DFT-r2SCAN predicts that TaN (space group P6_3/mmc, no. 194) has a lowest optical-branch frequency at the BZ center (negative for an imaginary mode) of 121.1 cm^-1, an e-ph resistivity at room temperature (I ∥ ab) of 30.02 μΩ·cm, a c-axis electron-phonon resistivity at room temperature of 19.79 μΩ·cm, a λ of 0.172 and an electron mean free path λ (300 K) of 16.33 nm. In experiments on TaN (phase not stated), the resistivity is 135 μΩ cm (298 K, conductivity).

Tersoff (force field) predicts that wurtzite ZnO (+0.8% isotropic strain within the (0001) plane) has an E_strain of 1.036 meV atom⁻¹ and a mean in-plane normal stress in the tension-positive convention of 1.761 GPa.

MACE-MPA-0 (machine-learned potential) gives TaTiMo2 (space group P2/m, no. 10) a lowest optical-branch frequency at the BZ center (negative for an imaginary mode) of 133.5 cm^-1.

DFT-r2SCAN predicts that HfTa2C3 (space group I4/mmm, no. 139) (remark: without LO-TO splitting) has a highest Γ-point phonon frequency of 646 cm^-1.